Computed values

rutile-type SiO₂, (110) surface plane, 11.9-Å-thick slab by DFT (r2SCAN) => VBM depth below vacuum 8.32 eV [measured: SiO2 (amorphous): ionisation energy 9.4 eV]